Computed values

Calculations on the band of the bend of OH bonded to two Al (the 3rd highest in wavenumber of 7 such; one mode per cell) at the reacting site before the step O-H* + (O)2MoF4* → (O)3MoF3* + HF (earlier: MoF6 binds at O-H and loses F as HF, then the grafted group loses F as HF to another O-H) on (0001)-oriented α-Al<sub>2</sub>O<sub>3</sub> with a hydroxylated surface (15.3 bridging OH sites/nm²) (A<sub>cell</sub> = 1.4 nm²) with PBEsol (remark: not checked against measurements) yield an infrared intensity (per cell, field normal to the surface) of 22 km/mol. Calculations on adsorbed SF<sub>6</sub> on hydroxylated bixbyite-type In<sub>2</sub>O<sub>3</sub>(111), 3.4 bridging OH/nm² (molecular adsorption, coverage 0.56 nm⁻²) with RPBE-D3//r²SCAN+rVV10 (remark: not checked against measurements) yield an adsorption energy (negative if bound) of -0.25 eV. Calculations on F bound to the W vacancy in W<sub>2</sub>C [No. 162] (F with 3 W and 1 C neighbors, including W vacancy formation, chemical potentials from gaseous F<sub>2</sub> for F and the pure element for W) with PBEsol on rescaled r²SCAN geometries (remark: not checked against measurements) yield a solution energy (without zero-point energy) of 0.20 eV and a solution energy (with zero-point energy from r2SCAN) of 0.23 eV. With r²SCAN, we obtain for a freestanding 2.97 nm thick membrane with (110) surface orientation, made of OsAl [No. 221] (14 atomic layers thick, [001] transport direction, T = 300 K) (remark: not checked against measurements) a ballistic conductance per width (Fermi level shifted by -0.2 eV) of 45.4 G₀/nm, a ballistic conductance per width (Fermi level shifted by -0.1 eV) of 44.4 G₀/nm, a ballistic conductance per width (Fermi level shifted by +0.1 eV) of 43.7 G₀/nm and a ballistic conductance per width (Fermi level shifted by +0.2 eV) of 40.0 G₀/nm. Calculations on a Rh(210) slab [No. 225] (stepped surface with (110) terraces, unreconstructed) with RPBE on rescaled PBEsol geometries (remark: not checked against measurements) yield a surface energy of 2.28 J/m2. Calculations on the product complex of the gas-phase ligand exchange MoH2Cl2 + AlH3 → MoH3Cl + AlH2Cl (triplet) with ωB97X-D3(BJ) yield an entropy at 298 K and 1 bar relative to the separated reactants of -140.6 J/(mol K), a Mo-Al distance (additional bond between the two reactants) of 2.61 Å, a Mo-Al Mayer bond order (additional bond between the two reactants) of 0.58, a Mo-H distance (additional bond between the two reactants) of 1.74 Å, a Mo-H Mayer bond order (additional bond between the two reactants) of 0.62 and a H-Al distance (additional bond between the two reactants) of 1.74 Å. With RPBE//rev-vdW-DF2, we obtain for decomposition of adsorbed Zn(C<sub>2</sub>H<sub>5</sub>)<sub>2</sub> to adsorbed Zn(C<sub>2</sub>H<sub>5</sub>) and adsorbed C<sub>2</sub>H<sub>5</sub> on Mo(110) with 8.0 preadsorbed Cl atoms per nm² (lateral cell area: 1.12 nm²) (remark: the saddle has no imaginary mode on a rigid slab; the layer rearranges into a higher form than its reference, and a lower one may exist) an energy of the transition state relative to the gas-phase reactant of 1.71 eV and an energy of the transition state less that on the clean surface, both relative to the gas of 2.24 eV. Calculations on the reaction SiHF* → SiH* + F* on Si-terminated HfSi(210) (axes b < c < a) with harmonic transition-state theory on optB88-vdW//rev-vdW-DF2 (remark: the same calculation in rev-vdW-DF2 missed its lab check on barriers) yield a log10 of the forward rate constant in s⁻¹ (200 °C) of 11.5, a log10 of the forward rate constant in s⁻¹ (300 °C) of 11.7, a log10 of the forward rate constant in s⁻¹ (400 °C) of 11.9 and a log10 of the backward rate constant in s⁻¹ (300 °C, per site at unit coverages) of 9.1. With r²SCAN, we obtain for an O atom (of a hydroxyl; neighbours Ga at 1.96 Å (which has 5 O), Zn at 2.00 Å (4 O); H at 0.976 Å; 0.98 Å from the defect) at interstitial H (charge +1; as a hydroxyl; nearest metals Ga at 2.4 Å, Zn at 2.6 Å, Zn at 2.6 Å, Ga at 2.8 Å and Zn at 3.1 Å) in amorphous oxide with a metal composition of In:Ga:Zn = 1:3:6 (remark: such values missed their lab check; a learned potential made the glass) a quadrupole coupling C_Q of ¹⁷O of -5.81 MHz and a field-gradient asymmetry η of 0.54. With PBEsol, we obtain for antipolar orthorhombic (Pbca) ZrO<sub>2</sub> doped with 3.12 cat.% Zn, charge-compensated by oxygen vacancies on 1.56% of the O sites (0% biaxial strain relative to the polar phase's (001) plane, lowest-energy orientation for this phase, one Zr<sub>31</sub>ZnO<sub>63</sub> SQS cell) (remark: not checked against measurements) a shortest edge of the pseudocubic cell of 5.027 Å, a middle edge of the pseudocubic cell of 5.049 Å and a longest edge of the pseudocubic cell of 5.251 Å. Calculations on a Zn atom (neighbours O at 1.91, 1.95 and 2.04 Å; H at 1.60 Å; nearest metal Zn at 2.69 Å; 1.6 Å from the defect) at interstitial H (charge -1; as H on metal; nearest metals Zn at 1.6 Å, Zn at 1.7 Å, Ga at 2.8 Å, Ga at 3.3 Å and Zn at 3.4 Å) in amorphous ternary oxide containing gallium and zinc in a mole ratio of 1 to 1 with HSE06 on r²SCAN geometries (remark: such values missed their lab check; a learned potential made the glass; usually not the lowest form at this charge; includes a lasting rearrangement of the glass) yield a quadrupole coupling C_Q of ⁶⁷Zn of 26.6 MHz and a field-gradient asymmetry η of 0.08. Calculations on a near-interface Si dangling bond with three Si back-bonds at HfO<sub>2</sub>/Si(001) (0.6 Å into the Si from interface 1, the upper (001) face of Si against HfO2, total charge 0, reaction: Si• + NH3 → Si-NH2 + H) with HISS (remark: one path at one site in one model; the bonds that change differ from those named; the released atom ends up bonded, not free; the products have a lower arrangement; not checked against measurements) yield a reverse barrier of 0.85 eV. With HSE06-D3(BJ)//r²SCAN+rVV10, we obtain for the reaction Y(CF3COO)3* + 3 H* (on O) → Y vacancy holding 3 H + Y(CF3COO)3(g) at a top Y atom (originally bonded to 5 O) on bare bixbyite-type Y<sub>2</sub>O<sub>3</sub>(111) (A = 1.94 nm² per surface cell) (remark: not checked against measurements; a state may be metastable) a desorption energy of the etch product of 6.33 eV. With ωB97M-V/SMD//B3LYP-D4, we obtain for the Mo-N bond-breaking reaction in wet etching of an oxidized molybdenum nitride surface (modeled as the cluster MoO<sub>2</sub>(OH)-NHMoO<sub>2</sub>OH) by aqueous HF (pathway with the entering group first bound to the metal, at 1 M etchant with 3 more explicit waters) (remark: this method missed its lab check; the metal has fewer neighbors than in many solids, so may react far more easily than its film; the metal may hold too few waters; ωB97M-V's barriers on metals are below measured ones; forms with a further bridge, which can be much lower, were left out) a Gibbs energy barrier at 25 °C (largest rise from the reactants or any minimum reached first) of 20.7 kJ/mol and a log10 of the Eyring rate per bond in s⁻¹ (25 °C, 1 mol/L of etchant) of 9.2. With ωB97M-V//ωB97X-D3(BJ), we obtain for the product complex of the gas-phase protolysis PtF<sub>6</sub> + CH<sub>3</sub>C(O)OH → Pt(CH<sub>3</sub>C(O)O)F<sub>5</sub> + HF (triplet state) (remark: not checked against measurements; strong spin-orbit coupling is left out) an enthalpy at 298 K relative to the separated reactants of -159.3 kJ/mol. With LAK on r²SCAN geometries, we obtain for the 54 In atoms in amorphous ternary oxide containing indium and gallium in a mole ratio of 3 to 1 (melt-quench model no. 7, without defects) (remark: such values missed their lab check, which had only other elements; a learned potential made the glass) a mean size of the quadrupole coupling C_Q of ¹¹⁵In (over all) of 214 MHz, a mean size of the quadrupole coupling C_Q of ¹¹⁵In (over the 3 bonded to 4 O) of 271 MHz, a mean size of the quadrupole coupling C_Q of ¹¹⁵In (over the 16 bonded to 5 O) of 212 MHz, a mean size of the quadrupole coupling C_Q of ¹¹⁵In (over the 32 bonded to 6 O) of 212 MHz and a mean size of the quadrupole coupling C_Q of ¹¹⁵In (over the 3 bonded to 7 O) of 180 MHz. Calculations on interstitial Mg in Dy2O3 [Ia-3] with HSE06 (remark: this charge state isn't settled) yield a distance from the Mg atom to its nearest neighbour, O (charge -2) of 2.11 Å. With HSE06 on HSE06+D3(BJ) geometries, we obtain for an added Cl atom (bonded to 2 Hf at 2.44 to 2.74 Å with an angle of 94°; 1.0 Å into the amorphous HfO2 from the interface) at an O dangling bond (backed by two Hf) with Cl in place of the O (charge 0; 1.0 Å into the amorphous HfO2 from the interface) in a stack of amorphous HfO2 on monolayer WS2 (remark: one small model of the interface) an intrinsic-atomic-orbital (IAO) charge of Cl (ground state) of -0.35 e. With CCSD(T)//ωB97X-D3(BJ), we obtain for the gas-phase dissociative ionization e⁻ + Mo(NtBu)Cl → MoCl + NtBu⁺ (rearranged) + 2 e⁻ (remark: not checked against measurements; some of this molecule's thresholds have a large triples correction) a thermochemical threshold energy at 0 K of 11.13 eV. Calculations on intact adsorbed HNEt2 on α-cristobalite SiO<sub>2</sub>(101) surface with 4.9 single silanol groups per nm² (θ = 0.61 nm⁻²) with r²SCAN on r²SCAN+rVV10 geometries (remark: at best metastable, as a reacted form is lower) yield a shift of the vacuum level by the adsorbate (relative to the adsorbate-free surface) of -0.51 eV. Calculations on Al(N(CH<sub>3</sub>)<sub>2</sub>)2Cp adsorbed on NiAl(100) with Al termination with rev-vdW-DF2 (remark: this method missed its lab check on binding energies; an adsorbate's ring lies on the surface, and has nearly left its metal) yield a harmonic free energy of adsorption at 10 Pa (200 °C) of -2.49 eV, a harmonic free energy of adsorption at 10 Pa (300 °C) of -2.11 eV and a harmonic free energy of adsorption at 10 Pa (400 °C) of -1.73 eV. Calculations on a Si atom (bonded to 3 O at 1.56 Å; 2.1 Å from the defect's centre; 3.9 Å into the amorphous SiO2 from the interface at the Ga face (0001) of GaN) at an O vacancy (charge +2; 2.5 Å into the amorphous SiO2 from the interface at the Ga face (0001) of GaN) in a stack of GaN with SiO<sub>2</sub> films on its polar faces with HSE06 ΔSCF (remark: atoms' shifts narrowly missed their lab check; one small model of the interface; a bond of the stack has broken; this charge may be bound only by the small cell; the frozen core made Si's shifts 12% too large in test molecules) yield a core-level Si 2p binding-energy shift (relative to the mean line inside the amorphous SiO2 without the defect) of 2.34 eV. With r²SCAN-D4//ωB97X-D3(BJ), we obtain for the gas-phase ligand exchange between Mo(N(CH<sub>3</sub>)<sub>2</sub>)4 and AlH<sub>3</sub> yielding MoH(N(CH<sub>3</sub>)<sub>2</sub>)3 and AlH<sub>2</sub>(N(CH<sub>3</sub>)<sub>2</sub>) (remark: not checked against measurements) a transition-state enthalpy at 298 K (relative to the separated reactants, singlet path, step 1 of 2) of -15.4 kJ/mol. With RPBE, we obtain for W-vacancy-assisted migration of W-site Mo in bcc W (path: the lowest for long-range travel) (remark: a rival form or path lies close; the same calculation in PBEsol missed its lab check) a lowest principal value of the saddle's elastic dipole less the ground state's orientation average (positive if it expands the crystal) of -4.3 eV, a middle principal value of the saddle's elastic dipole less the ground state's orientation average (positive if it expands the crystal) of 4.4 eV and a highest principal value of the saddle's elastic dipole less the ground state's orientation average (positive if it expands the crystal) of 4.4 eV.